Simulation summary

gaseous ZnCpCl was studied in PBE0-D3(BJ), where its d_Zn-C (central atom-ligand bond) equals 2.220 angstrom, its d_Zn-Cl (central atom-ligand bond) equals 2.098 angstrom, its intrinsic atomic orbital charge on the central Zn equals 1.50 e and its Bader charge of the central Zn atom equals 1.07 e.
Within ωB97X-D3(BJ), gaseous ZnMe(OiPr)⁻ (doublet, anion of: isopropoxo(methyl)zinc) (remark: the ion is at best metastable) is found to have a r(Zn-C) (center to ligand) of 2.041 angstrom, a distance between Zn and O of 1.923 angstrom and a θ_C-Zn-O of 121 deg.
gaseous ZnMeI⁺ (doublet, cation of: iodo(methyl)zinc) was studied in ωB97X-D3(BJ), where its distance between Zn and C equals 1.924 angstrom, its distance between Zn and I equals 2.608 angstrom and its θ_C-Zn-I equals 180 deg.
Within ωB97X-D3(BJ), gaseous Zn(tBu)⁻ (singlet, anion of: (tert-butyl)zinc) is found to have a r(Zn-C) (center to ligand) of 2.244 angstrom.
gaseous ZnMe(SiCl3) was studied in PBE0-D3(BJ), where its d_Zn-C (central atom-ligand bond) equals 1.925 angstrom, its d_Zn-Si (central atom-ligand bond) equals 2.352 angstrom, its intrinsic atomic orbital charge on the central Zn equals 1.08 e and its Bader charge of the central Zn atom equals 0.66 e.
Within ωB97X-D3(BJ), gaseous Zn(CH2Ph)Cl (name: (benzyl)chlorozinc) is found to have a r(Zn-C) (center to ligand) of 1.943 angstrom, a distance between Zn and Cl of 2.105 angstrom and a θ_C-Zn-Cl of 179 deg.
gaseous ZnMe(NHtBu)⁺ (doublet, cation of: (tert-butylamido)(methyl)zinc) was studied in ωB97X-D3(BJ), where its r(Zn-C) (center to ligand) equals 1.913 angstrom, its distance between Zn and N equals 1.947 angstrom and its θ_C-Zn-N equals 180 deg.
Within ωB97X-D3(BJ), gaseous ZnEt(NH2)⁺ (doublet, cation of: amido(ethyl)zinc) is found to have a r(Zn-C) (center to ligand) of 1.928 angstrom, a distance between Zn and N of 2.006 angstrom and a θ_C-Zn-N of 180 deg.
gaseous ZnEt2(thf) (thf: tetrahydrofuran) was studied in PBE0-D3(BJ), where its d_Zn-C (central atom-ligand bond) equals 1.954 angstrom, its d_Zn-O (central atom-ligand bond) equals 2.436 angstrom, its intrinsic atomic orbital charge on the central Zn equals 1.19 e and its Bader charge of the central Zn atom equals 0.85 e.